Computed values

crystal  symmetry  method  result
orthorhombic SrSn4Te5  Immm  r2SCAN+rVV10 shifted to the HSE06 gap  refractive index in the long-wavelength limit 5.13; electronic contribution to the dielectric constant 26.3; index of refraction at 589 nm 3.73; zero-frequency electronic birefringence Δn(0) 0.786; optical anisotropy Δn (589 nm) 0.816; energy at which direct absorption first reaches 1 per micrometre 0.83 eV
spinel Ag2WO4  -  r2SCAN shifted to the HSE06 gap  refractive index in the long-wavelength limit 2.08; electronic contribution to the dielectric constant 4.32; index of refraction at 589 nm 2.13; Abbe number 28; energy at which direct absorption first reaches 1 per micrometre 4.29 eV; calculated onset energy in excess of the band gap Eg 0.98 eV
triclinic PdTcO5  P1  r2SCAN+rVV10 shifted to the HSE06 gap  refractive index in the long-wavelength limit 2.43; electronic contribution to the dielectric constant 5.90; index of refraction at 589 nm 3.00; zero-frequency electronic birefringence Δn(0) 0.921; optical anisotropy Δn (589 nm) 1.995; energy at which direct absorption first reaches 1 per micrometre 2.29 eV
triclinic C13HF9N2  P-1  r2SCAN+rVV10 shifted to the HSE06 gap  refractive index in the long-wavelength limit 1.78; electronic contribution to the dielectric constant 3.18; index of refraction at 589 nm 1.85; zero-frequency electronic birefringence Δn(0) 0.452; optical anisotropy Δn (589 nm) 0.527; Abbe number 15
trigonal Pb4AtBr7  P3m1  r2SCAN shifted to the HSE06 gap+SOC  refractive index in the long-wavelength limit 2.38; electronic contribution to the dielectric constant 5.65; index of refraction at 589 nm 2.66; zero-frequency electronic birefringence Δn(0) 0.131; optical anisotropy Δn (589 nm) 0.257; energy at which direct absorption first reaches 1 per micrometre 1.90 eV
cubic Cs2SnVBr6  Fm-3m  r2SCAN+U+rVV10 shifted to the HSE06 gap  refractive index in the long-wavelength limit 1.99; electronic contribution to the dielectric constant 3.96; index of refraction at 589 nm 2.08; Abbe number 15; energy at which direct absorption first reaches 1 per micrometre 3.38 eV; calculated onset energy in excess of the band gap Eg 0.10 eV
rhombohedral Rb3Tl3SnO8  R-3m  r2SCAN shifted to the HSE06 gap  refractive index in the long-wavelength limit 2.00; electronic contribution to the dielectric constant 3.99; index of refraction at 589 nm 2.09; zero-frequency electronic birefringence Δn(0) 0.133; optical anisotropy Δn (589 nm) 0.151; energy at which direct absorption first reaches 1 per micrometre 2.97 eV
orthorhombic BaLu2CoO5  Pnma  r2SCAN+U shifted to the HSE06 gap  refractive index in the long-wavelength limit 2.04; electronic contribution to the dielectric constant 4.18; index of refraction at 589 nm 2.08; zero-frequency electronic birefringence Δn(0) 0.032; optical anisotropy Δn (589 nm) 0.036; Abbe number 36
monoclinic ThP2N4  C2  r2SCAN shifted to the HSE06 gap  refractive index in the long-wavelength limit 2.45; electronic contribution to the dielectric constant 6.03; index of refraction at 589 nm 2.55; zero-frequency electronic birefringence Δn(0) 0.126; optical anisotropy Δn (589 nm) 0.161; Abbe number 19
tetragonal CrZrTaO6  P42nm  r2SCAN+U shifted to the HSE06 gap  refractive index in the long-wavelength limit 2.14; electronic contribution to the dielectric constant 4.60; index of refraction at 589 nm 2.20; zero-frequency electronic birefringence Δn(0) 0.114; optical anisotropy Δn (589 nm) 0.119; Abbe number 30
triclinic Ba3PbV4O14  P-1  r2SCAN shifted to the HSE06 gap  refractive index in the long-wavelength limit 2.00; electronic contribution to the dielectric constant 3.99; index of refraction at 589 nm 2.05; zero-frequency electronic birefringence Δn(0) 0.067; optical anisotropy Δn (589 nm) 0.078; Abbe number 25
triclinic K2HgZn2H6  P-1  r2SCAN shifted to the HSE06 gap  refractive index in the long-wavelength limit 1.83; electronic contribution to the dielectric constant 3.36; index of refraction at 589 nm 1.91; zero-frequency electronic birefringence Δn(0) 0.122; optical anisotropy Δn (589 nm) 0.160; Abbe number 15
monoclinic FeGeS  P21/c  r2SCAN shifted to the HSE06 gap  refractive index in the long-wavelength limit 4.03; electronic contribution to the dielectric constant 16.2; index of refraction at 589 nm 5.02; zero-frequency electronic birefringence Δn(0) 0.249; optical anisotropy Δn (589 nm) 0.652; energy at which direct absorption first reaches 1 per micrometre 1.54 eV
AgBOF2  P21/c  r2SCAN shifted to the HSE06 gap  refractive index in the long-wavelength limit 1.60; electronic contribution to the dielectric constant 2.57; index of refraction at 589 nm 1.62; zero-frequency electronic birefringence Δn(0) 0.004; optical anisotropy Δn (589 nm) 0.004; Abbe number 65
rhombohedral K3Sc3SnS8  R-3m  r2SCAN shifted to the HSE06 gap  refractive index in the long-wavelength limit 2.31; electronic contribution to the dielectric constant 5.33; index of refraction at 589 nm 2.44; zero-frequency electronic birefringence Δn(0) 0.220; optical anisotropy Δn (589 nm) 0.243; energy at which direct absorption first reaches 1 per micrometre 1.60 eV
orthorhombic CsZnI3  Cmc21  r2SCAN shifted to the HSE06 gap+SOC  refractive index in the long-wavelength limit 1.95; electronic contribution to the dielectric constant 3.80; index of refraction at 589 nm 2.01; zero-frequency electronic birefringence Δn(0) 0.068; optical anisotropy Δn (589 nm) 0.081; Abbe number 20